Al₂NbRu (I4̄m2) was studied in PBEsol, where its V/N equals 15 A^3/atom.
Within PBE, a two-dimensional crystal of AsBi₃Se₆ (uniaxial strain of +2.4% parallel to the shortest primitive vector) is found to have an effective mass of electrons of 0.12 m₀.
CGeSiSn (Cm) (ε_[001] = +0.5%, uniaxial) was studied in PBE, where its lattice constant a equals 13.56 Å, its lattice constant b equals 3.150 Å, its c-axis lattice parameter equals 7.274 Å, its theoretical density equals 5.089 g/cm3, its mean NN distance equals 2.108 Å and its shortest Si–X distance (X in the first shell) equals 1.815 Å.
Within PBEsol, Mo₆PbS₈ Chevrel phase (biaxial ε∥ = +3%, (0001) plane) (remark: doubtful) is found to have a DOS within ~0.4 eV of EF of 0.506 states/eV per atom.
Cu₃Ni₃Sn₂ (R3̄m) (4 GPa) was studied in MACE-MPA-0 (machine-learned potential), where its V/N equals 13 A^3/atom.
body-centered cubic Sr (biaxial ε∥ = +1.6%, (001) plane) was studied in PBEsol, where its calculated bandgap energy equals 0.0 eV. Measurements on unstrained Sr (fcc, Fm-3m) find a band gap of 0 eV (a metal, no gap).
LaO₃Y (P3m1) was studied in PBE (remark: doubtful), where its hole effective mass (harmonic mean over directions) equals 1.105 m₀.
Within PBEsol, Ba₂O₆SnTi (Fm3̄m) (remark: without LO-TO splitting) is found to have a highest-frequency Γ mode without LO–TO splitting of 750 cm⁻¹.
A two-dimensional crystal of ordered WS₁.₅Se₀.₅ (uniaxial strain of +1% parallel to the shortest primitive vector) was studied in Stillinger-Weber (force field), where its strain energy per atom equals 1.103 meV/atom and its 2D uniaxial stress σ (positive in tension) equals 1.203 N/m.
Within r2SCAN, N₃Sc₂Y (P3̄m1) (ε_[0001] = -2%, uniaxial) is found to have a strain energy per atom of 5.859 meV/atom and a uniaxial stress (+ tensile, − compressive) of -7.483 GPa.
Al₂BiO₆Y (I4̄2m) was studied in PBE, where its effective mass of electrons equals 0.31 m₀.
ZrO2 (P42/nmc) was studied in PBE, where its static εr equals 92. As measured, ZrO2 (P42/nmc) has a static permittivity of 26 (tetragonal, ceramic, 298 K, at 100 kHz).
Within RPBE, NbRu2Al (Fm-3m) is found to have a DOS within ~0.2 eV of EF of 0.071 states/eV per atom.
Within PET-OMat-S (machine-learned potential), Al₂CoCu (P6̄m2) is found to have a lowest optical phonon frequency at Γ (imaginary shown as negative) of 117.8 cm⁻¹.
Within WC, a two-dimensional crystal of Bi₂Se₂Te is found to have a calculated Eg^dir of 1.285 eV.
Within PBE+U, Sr2CrMnO5 (Ima2) is found to have an E_f of -2.6 eV atom⁻¹.